Within LAK + Landauer transport, B-decorated Σ3 (112)[11̄0] coherent twin boundary of bcc Mo (interstitially segregated, 1.37 solute atoms per square nanometre) (remark: the same calculation in r2SCAN missed its lab check on pure metals' clean boundaries; may not be converged) is found to have a specific resistance added to the clean boundary's of 0.031 fΩ m², a specific resistance of 0.707 fΩ m², a mean electron reflection probability of 44.9 % and a Landauer conductance per area of 0.6351 ×10¹⁵ S/m².